According to PW6B95-D3(BJ)//ωB97X-D3(BJ), the gas-phase ligand exchange MoH2Cp2 + AlH3 → MoH3Cp + AlH2Cp (remark: not checked against measurements) has a reaction enthalpy at 298 K of 244.5 kJ/mol.

At the CCSD(T)//PBE0-D3(BJ) level, the gas-phase reaction ZrCl4 + NH3 → ZrCl3(NH2) + HCl (remark: not checked against measurements) shows a reaction enthalpy at 298 K of 75.8 kJ/mol.

According to CCSD(T)//PBE0-D3(BJ), the gas-phase reaction TiCp2Me2 + H2O → TiCpMe2(OH) + CpH (remark: not checked against measurements) has a reaction enthalpy at 298 K of 21.6 kJ/mol.

At the ωB97M(2)//PBE0-D3(BJ) level, the gas-phase reaction Pb(OMe)2 → PbH(OMe) + HCHO (remark: not checked against measurements) shows a reaction enthalpy at 298 K of 149.8 kJ/mol.

According to ωB97M-V//ωB97X-D3(BJ), the gas-phase abstraction Cu(iPr-amd) + H → Cu(CH3CH(CH3)NC(CH2)NCH(CH3)CH3) + H2 (iPr-amd: N,N'-diisopropylacetamidinate) (remark: this method missed its lab check on transition metals' reaction enthalpies) has a reaction enthalpy at 298 K of -26.8 kJ/mol, a Gibbs energy of reaction at 100 °C and 1 bar of -30.9 kJ/mol, a Gibbs energy of reaction at 200 °C and 1 bar of -32.3 kJ/mol, a Gibbs energy of reaction at 300 °C and 1 bar of -33.8 kJ/mol and a Gibbs energy of reaction at 400 °C and 1 bar of -35.5 kJ/mol.

At the PBE0-D3(BJ)//ωB97X-D3(BJ) level, the gas-phase oxidative addition MoCp2 + CH3OH → MoH(CH3O)Cp2 (remark: the same calculation in ωB97M-V missed its lab check on transition metals' reaction enthalpies) shows a reaction enthalpy at 298 K of -80.7 kJ/mol.

At the r2SCAN-D4//ωB97X-D3(BJ) level, the vapor-phase conversion of Ni(PF$_{3}$)$_{3}$ into NiH(SiH$_{3}$)(PF$_{3}$)$_{3}$ via SiH$_{4}$ oxidative addition (remark: the same calculation in ωB97M-V missed its lab check on transition metals' reaction enthalpies; a species has a lower, rearranged form; a species is a high-lying triplet, not what would really form) shows a reaction enthalpy at 298 K of 147.1 kJ/mol.

At the PBE0-D3(BJ)//ωB97X-D3(BJ) level, the gas-phase oxidative addition MoCl4 + H2O → MoH(OH)Cl4 (remark: the same calculation in ωB97M-V missed its lab check on transition metals' reaction enthalpies) shows a reaction enthalpy at 298 K of 112.3 kJ/mol.

According to r2SCAN-D4//PBE0-D3(BJ), the gas-phase reaction As(OEt)3 → AsH(OEt)2 + MeCHO (remark: not checked against measurements) has a reaction enthalpy at 298 K of 107.7 kJ/mol.

According to ωB97M(2)//PBE0-D3(BJ), the gas-phase reaction GeH3(NEtMe) → GeH4 + MeN=CHMe (remark: not checked against measurements) has a reaction enthalpy at 298 K of 68.6 kJ/mol.

At the ωB97M-V//PBE0-D3(BJ) level, the gas-phase reaction Te(OEt)2 → TeH(OEt) + MeCHO (remark: not checked against measurements) shows a reaction enthalpy at 298 K of 46.9 kJ/mol, a Gibbs energy of reaction at 298 K and 1 bar of -10 kJ/mol, a Gibbs energy of reaction at 500 K and 1 bar of -51 kJ/mol and a Gibbs energy of reaction at 700 K and 1 bar of -91 kJ/mol.

At the ωB97M-V//ωB97X-D3(BJ) level, the vapor-phase conversion of W(CO)$_{5}$ into WHI(CO)$_{5}$ via HI oxidative addition (remark: this method missed its lab check on transition metals' reaction enthalpies) shows a reaction enthalpy at 298 K of -149.6 kJ/mol, a Gibbs energy of reaction at 100 °C and 1 bar of -96.8 kJ/mol, a Gibbs energy of reaction at 200 °C and 1 bar of -82.3 kJ/mol, a Gibbs energy of reaction at 300 °C and 1 bar of -67.8 kJ/mol and a Gibbs energy of reaction at 400 °C and 1 bar of -53.4 kJ/mol.

At the PBE0-D3(BJ) level, the gas-phase reaction Ge(OEt)4 + H2S → Ge(OEt)3(SH) + EtOH (remark: not checked against measurements) shows a reaction enthalpy at 298 K of -10.6 kJ/mol and a reaction entropy at 298 K and 1 bar of 39 J/(mol K).

At the PBE0-D3(BJ) level, the gas-phase reaction PH2Me → PH + CH4 (remark: not checked against measurements) shows a reaction enthalpy at 298 K of 184.5 kJ/mol and a reaction entropy at 298 K and 1 bar of 124 J/(mol K).

At the r2SCAN-D4//PBE0-D3(BJ) level, the gas-phase reaction TiCp(OtBu)3 → TiCp(OH)(OtBu)2 + Me2C=CH2 (remark: not checked against measurements) shows a reaction enthalpy at 298 K of 76.3 kJ/mol.

At the ωB97M(2)//PBE0-D3(BJ) level, the gas-phase reaction GaMe2Cl + HF → GaMeFCl + CH4 shows a reaction enthalpy at 298 K of -96.6 kJ/mol.